Task: estimate the HSE06 hybrid DFT result for BaAgAuSnSe4 in C2.
Answer: computed maximum gap around the Fermi energy 1.130 eV and computed E_gap (HOMO-LUMO) 1.130 eV

Task: estimate the PBEsol+D3 result for BeCdPb2As4 in I-42m (remark: doubtful: it includes the strain energy of another functional's geometry).
Answer: formation energy 0.0 eV per atom

Task: estimate the MACE-MPA-0 (machine-learned potential) result for Fe2Co2Ni in R3m.
Answer: Hill shear modulus 40.41 GPa, E_VRH 111.4 GPa, second-order elastic constant C11 257.0 GPa, second-order elastic constant C12 110.1 GPa, second-order elastic constant C13 89.08 GPa and second-order elastic constant C33 290.9 GPa

Q: What does DFT (PBEsol) give for the (100) facet of HfZrCN in I-4m2 (d_slab = 9.2 Å)?
A: The γ_surf is 1.7 J m-2.

Q: What does PBEsol+D3(BJ) give for AlInGa4SeS5 in Cm (remark: doubtful: it includes the strain energy of another functional's geometry)?
A: The mixing energy relative to In2Ga4SeS5 and Al2Ga4SeS5 in the Cm structure is -0.575 meV per atom.

Q: What does r²SCAN+SOC give for tin on the indium site (4-fold site) in Sr2Pd2In3 in C2/m (substituted fraction x = 1/12) (remark: doubtful: it includes the strain energy of another functional's geometry)?
A: The substitution energy is -0.2 eV.

Q: What does PBE0-1/3 give for SrZrSbAsO8 in Cm?
A: The volume per atom is 16 Å^3/atom.

Q: What does WC give for a neutral missing yttrium atom (next to 5 Bi and 1 Se) in Y5Bi4Se in I4/m (supercell of 30 atoms)?
A: The average DOS within approximately ±0.4 eV of the Fermi level is 0.234 states/eV per atom.

Task: estimate the DFT-LDA result for lead on the indium site (site 6 of 6) in In6GaAs7 in Cm (substituted fraction x = 1/18) (remark: doubtful: it includes the strain energy of another functional's geometry).
Answer: substitution energy 1.1 eV

Q: What does B1WC give for tellurium on the sulfur site in AgBiSF2 in Cmcm (substituted fraction x = 1/6)?
A: The computed maximum gap around the Fermi energy is 3.018 eV and the computed E_gap (HOMO-LUMO) is 3.018 eV.

Task: estimate the r2SCAN meta-GGA result for Al substituting for Ga (4-fold site) in ScIr2Ga7 in Fmmm (1 in 21).
Answer: lattice parameter a 5.864 Å, cell length b 5.872 Å, length of lattice vector c 19.78 Å, mean dopant-site bond length (CN = 2) 2.426 Å and change in cell volume per atom -0.070 %

Q: What does r2SCAN meta-GGA give for cobalt on the platinum site in NbPtSi in Pnma (dopant: Co, 25%)?
A: The lattice parameter a is 6.415 Å, the cell length b is 3.759 Å, the length of lattice vector c is 7.304 Å, the mean dopant-site bond length (CN = 4) is 2.341 Å and the change in cell volume per atom is -3.369 %.